Simulation summary

* ordered Mg0.5Zn0.5Te (space group P3m1): HSEsol calculated bandgap 2.13 eV
* AlGaIn2As2P2 (space group Pmm2), superlattice period 1 + 1: PBE+D3 calculated bandgap 0.83 eV
* WTaN2 (space group P-6m2): PW91 calculated bandgap 0.00 eV
* 4H-Ag (space group P63/mmc): rSCAN calculated bandgap 0.00 eV; vs expt.: Ag (Fm-3m): band gap = 0 eV (a metal, no gap)
* GeSnSSe (space group P4/mmm): LDA calculated bandgap 0.00 eV
* Hf2WMoSi4 (space group Pmm2): r2SCAN calculated bandgap 0.00 eV
* zinc-blende GaN: GW (G0W0@PBE) calculated bandgap 2.92 eV; vs expt.: band gap = 3.3 eV (zincblende, 0 K)
* Nb2LiNaO6 (space group R3), superlattice period 2 + 2: PBE calculated bandgap 3.22 eV
* BiSbSTe2, atomically thin sheet, parallel bilayer, Te-on-Sb stacking: HSE06@PBE calculated bandgap 0.89 eV
* CsCaCl3 (space group P63/mmc): PBE0@PBE calculated bandgap 7.24 eV
* Zn4TeSeS2 (space group P-4m2), superlattice period 1 + 1: HSE06@PBE calculated bandgap 1.78 eV
* InS, atomically thin sheet: HSE06@PBE calculated bandgap 2.67 eV
* BiSbSeTe2, atomically thin sheet, bilayer, one layer rotated by 180°, Te directly above Sb: PBE+D3(BJ) calculated bandgap 0.48 eV
* PbZrBa2O6 (space group P4/mmm), superlattice period 1 + 1: HSE06@PBE calculated bandgap 1.55 eV
* PtPdAs4 (space group P-1), superlattice period 1 + 1: HSE06@PBE (remark: doubtful: the k-points may have missed a band edge, or a crossing of bands) calculated bandgap 0.72 eV
* Mg3Sb2As4 (space group P-43m): r2SCAN calculated bandgap 0.00 eV